Relaxed structures from a DFT study of ZrCp(NMe2)3 adsorbed on bare Ta(110)

They can include metastable forms and reference structures, such as a clean host or a free molecule. Learned potentials proposed many of the starting structures, and made any amorphous part.

A slab (C11H23N3Ta64Zr), relaxed in rev-vdW-DF2 with the first 32 atoms held:
102
Lattice="11.4314 0 0 -3.8105 10.7776 0 0 0 31.0589" pbc="T T F"
Ta 0.953 1.348 5.009
Ta 3.81 1.348 5.009
Ta 6.669 1.348 5.009
Ta 9.526 1.348 5.009
Ta 0 4.042 5.009
Ta 2.857 4.042 5.009
Ta 5.716 4.042 5.009
Ta 8.573 4.042 5.009
Ta -0.953 6.736 5.009
Ta 1.906 6.736 5.009
Ta 4.763 6.736 5.009
Ta 7.621 6.736 5.009
Ta -1.906 9.43 5.009
Ta 0.953 9.43 5.009
Ta 3.81 9.43 5.009
Ta 6.669 9.43 5.009
Ta 0 0 7.343
Ta 2.857 0 7.343
Ta 5.716 0 7.343
Ta 8.573 0 7.343
Ta -0.953 2.694 7.343
Ta 1.906 2.694 7.343
Ta 4.763 2.694 7.343
Ta 7.621 2.694 7.343
Ta -1.906 5.389 7.343
Ta 0.953 5.389 7.343
Ta 3.81 5.389 7.343
Ta 6.669 5.389 7.343
Ta -2.857 8.083 7.343
Ta 0 8.083 7.343
Ta 2.857 8.083 7.343
Ta 5.716 8.083 7.343
Ta 0.958 1.343 9.645
Ta 9.529 1.331 9.634
Ta -1.905 9.431 9.645
Ta 6.661 1.341 9.651
Ta 3.802 1.356 9.663
Ta 0.029 4.046 9.681
Ta 2.848 4.047 9.681
Ta 5.701 4.05 9.663
Ta 8.58 4.033 9.652
Ta -0.94 6.734 9.655
Ta 1.934 6.746 9.723
Ta 4.759 6.748 9.686
Ta 7.62 6.737 9.667
Ta 0.956 9.438 9.683
Ta 3.796 9.403 9.697
Ta 6.66 9.434 9.651
Ta 10.482 2.636 11.842
Ta 2.788 0.029 11.898
Ta 5.649 0.074 11.914
Ta 1.931 2.69 11.904
Ta 4.807 2.682 11.884
Ta 7.646 2.664 11.891
Ta 6.808 5.322 11.89
Ta -1.832 5.362 11.859
Ta -0.102 8.116 11.85
Ta 8.545 8.081 11.923
Ta 4.757 10.767 11.864
Ta 7.611 10.762 11.891
Ta 5.681 8.04 11.968
Ta 3.846 5.389 12.075
Ta 1.01 5.427 12.173
Ta 2.796 8.169 12.242
H 7.127 7.061 12.943
H 1.22 7.229 13.109
C 4.348 7.088 13.567
H 5.203 7.664 14.056
H 0.945 2.947 14.181
N 4.207 5.774 14.202
H 6.261 5.181 14.275
H 0.849 10.563 14.34
H 7.171 0.111 14.428
N 0.961 5.084 14.403
N 2.347 9.006 14.413
H -1.1 4.498 14.48
H 2.557 3.674 14.562
H 0.216 8.918 14.558
H 4.409 9.48 14.729
C 1.476 3.751 14.762
H -0.796 6.23 14.791
C 1.059 9.58 14.828
C 5.361 5.253 14.928
Zr 2.431 6.761 14.934
C 3.412 9.895 14.924
C -0.402 5.218 14.963
H 5.15 4.232 15.277
H 1.292 3.498 15.823
H 5.636 5.898 15.781
H 1.027 9.765 15.92
H -0.416 5.005 16.049
H 3.318 10.082 16.009
H 3.923 4.921 17.137
C 3.654 7.152 17.14
H 4.671 7.537 17.096
C 3.262 5.782 17.163
C 2.477 7.931 17.239
H 1.259 4.831 17.334
C 1.856 5.734 17.263
C 1.361 7.062 17.283
H 2.434 9.012 17.3
H 0.317 7.362 17.357

A slab (C11H23N3Ta64Zr), relaxed in vdW-DF2 with the first 32 atoms held:
102
Lattice="11.7143 0 0 -3.9048 11.0444 0 0 0 31.8277" pbc="T T F"
Ta 0.976 1.381 5.133
Ta 3.905 1.381 5.133
Ta 6.834 1.381 5.133
Ta 9.762 1.381 5.133
Ta 0 4.142 5.133
Ta 2.928 4.142 5.133
Ta 5.857 4.142 5.133
Ta 8.786 4.142 5.133
Ta -0.976 6.902 5.133
Ta 1.953 6.902 5.133
Ta 4.881 6.902 5.133
Ta 7.809 6.902 5.133
Ta -1.953 9.663 5.133
Ta 0.976 9.663 5.133
Ta 3.905 9.663 5.133
Ta 6.834 9.663 5.133
Ta 0 0 7.525
Ta 2.928 0 7.525
Ta 5.857 0 7.525
Ta 8.786 0 7.525
Ta -0.976 2.761 7.525
Ta 1.953 2.761 7.525
Ta 4.881 2.761 7.525
Ta 7.809 2.761 7.525
Ta -1.953 5.523 7.525
Ta 0.976 5.523 7.525
Ta 3.905 5.523 7.525
Ta 6.834 5.523 7.525
Ta -2.928 8.283 7.525
Ta 0 8.283 7.525
Ta 2.928 8.283 7.525
Ta 5.857 8.283 7.525
Ta 0.977 1.373 9.878
Ta 3.896 1.391 9.902
Ta 6.831 1.38 9.882
Ta 9.767 1.365 9.872
Ta 0.031 4.15 9.923
Ta 8.791 4.13 9.886
Ta 2.92 4.158 9.918
Ta 5.844 4.153 9.9
Ta -0.959 6.902 9.887
Ta 4.87 6.915 9.935
Ta 7.809 6.905 9.899
Ta 3.885 9.631 9.941
Ta -1.952 9.661 9.886
Ta 0.978 9.668 9.919
Ta 6.82 9.664 9.893
Ta 1.981 6.912 9.987
Ta -0.954 2.708 12.134
Ta 1.984 2.758 12.148
Ta -1.862 5.481 12.13
Ta -0.1 8.306 12.138
Ta 4.867 11.031 12.144
Ta 2.857 0.01 12.185
Ta 5.788 0.102 12.168
Ta 7.841 2.73 12.183
Ta 4.923 2.775 12.172
Ta 6.99 5.454 12.16
Ta 8.747 8.278 12.208
Ta 7.796 11.025 12.178
Ta 5.794 8.25 12.259
Ta 3.919 5.53 12.387
Ta 1.017 5.538 12.535
Ta 2.834 8.395 12.6
H 7.274 7.255 13.21
H 1.252 7.41 13.443
C 4.439 7.279 13.935
H 5.256 7.862 14.435
H 6.345 5.3 14.648
N 4.3 5.949 14.571
H 0.786 3.142 14.83
H 7.25 0.043 14.898
N 0.963 5.284 14.875
N 2.366 9.178 14.918
H 0.826 10.691 14.898
H -1.138 4.838 15.035
H 2.441 3.741 15.054
H 0.232 9.043 15.07
H -0.733 6.546 15.244
H 4.414 9.723 15.248
C 1.396 3.916 15.316
C 5.472 5.412 15.305
Zr 2.523 6.926 15.394
C 1.046 9.716 15.356
C 3.415 10.122 15.416
C -0.399 5.531 15.46
H 5.231 4.421 15.691
H 5.766 6.072 16.128
H 1.28 3.78 16.395
H 1.016 9.854 16.446
H -0.394 5.383 16.547
H 3.302 10.329 16.486
H 4.014 5.024 17.637
H 4.849 7.605 17.585
C 3.388 5.9 17.684
C 3.828 7.261 17.653
C 1.982 5.902 17.847
C 2.683 8.083 17.809
H 1.357 5.033 17.948
C 1.538 7.251 17.894
H 2.682 9.156 17.88
H 0.519 7.584 18.023
